DFT results

Crystal	Space group	Functional	Remark	Energy of mixing from Nb2WSi2 and Nb2WGe2 in the P4/mbm structure [meV/atom]
Nb4W2SiGe3	Amm2, No. 38	rev-vdW-DF2	doubtful: it includes the strain energy of another functional's geometry	0.526